DFT results

crystal, symmetry, case, method, remark, result
Ruddlesden–Popper Sr3Ti2O7, I4/mmm, -, GGA-PBE, -, mass per unit volume 4.94 g/cm³; ΔE vs. competing phases -2 meV per atom; cohesive energy 6.19 eV atom⁻¹
TlMo2Cl7, P-1, -, r2SCAN+rVV10, -, net magnetization 0.00 Bohr magnetons per atom
Ni2PdCl6, P-3m1, -, r²SCAN, the magnetic order is undecided, net magnetization 0.00 Bohr magnetons per atom
CoNi4B5, Cmcm, -, r²SCAN, -, cell volume per atom 7.8 Å3/atom
Li2TiF6, P-31m, -, r²SCAN, -, shear modulus 45 GPa; E 111 GPa
AgHgAsTe3, Cc, compare: mixture, PBE against the same mixture, -, PBE decomposition energy Ed (compound minus competing-phase mixture) 21 meV per atom
Sr2Rh5B4, Fmmm, -, r²SCAN, -, net magnetization 0.00 Bohr magnetons per atom
CrVO(PO4), C2/c, -, r²SCAN, -, computed electronic band gap 0.63 eV
AgBiOCl2, P21/m, -, r2SCAN+rVV10, -, mass per unit volume 6.91 g/cm³; ΔE vs. competing phases 11 meV per atom; cohesive energy 3.40 eV atom⁻¹
Y5Sb3, P63/mcm, -, GGA-PBE, -, net magnetization 0.04 Bohr magnetons per atom
Li6BaNiO6, R-3m, -, GGA-PBE, -, E_f -1.71 eV atom⁻¹
NiAs-type PtSn, P6_3/mmc, -, rev-vdW-DF2, -, net magnetization 0.00 Bohr magnetons per atom
C3S2Cl4, P21/m, -, r2SCAN+D4, -, net magnetization 0.00 Bohr magnetons per atom
Li2Sn5, P4/mbm, -, GGA-PBE, -, E_f -0.19 eV atom⁻¹
Rb4CO2(C2O4)2, Amm2, -, r²SCAN, -, cell volume per atom 16.4 Å3/atom
Li2Yb3ZnSn3, P-6m2, -, r²SCAN, -, E_f -0.61 eV atom⁻¹